formula & space group & system & method & remark & A$_{iso}$(⁶⁹Ga) [MHz] & ⁶⁹Ga anisotropic hyperfine parameter b (A∥ = a + 2b) [MHz] \\
\hline
wurtzite GaN & P6$_3$mc & B$_\text{Ga}$-Fe$_\text{Ga}$ pair, charge +1, spin 3, about C1 symmetry, nucleus: Ga with 4 N at 1.93 to 1.95 Å, 3.16 Å from the atom with the most spin & r2SCAN on HSE06 geometries & a state with opposed spins is lower; not HSE06's ground state; the isotropic part lacks core polarization; in a test radical the isotropic part was over 25% off the all-electron value & -10.5 & 0.95 \\